First-principles data

compound	symmetry	method	result
orthorhombic RbTmHgTe3	Cmcm	r2SCAN+rVV10	cell volume per atom 34.2 Å^3/atom
PtTeIBr	P21/m	r2SCAN+rVV10 shifted to the HSE06 gap	zero-frequency electronic refractive index 4.20; high-frequency relative permittivity 17.6; 589 nm refractive index 5.21; long-wavelength refractive-index anisotropy 1.138; birefringence at 589 nm 1.116; optical absorption edge at 1 μm⁻¹ (direct transitions only) 1.10 eV